Compound & System & Method & Remark & Quadrupole interaction constant C_Q of the ⁷¹Ga nucleus [MHz] \\
\hline
amorphous InGaZnO4 of low density (4.75 g/cm³) & Ga atom (bonded to 4 O at 1.82 to 1.88 Å) (the 3rd highest in coupling of 3 such), defect-free, quenched sample 2 & r2SCAN with semicore states & such values missed their lab check; a learned potential made the glass & -9.9 \\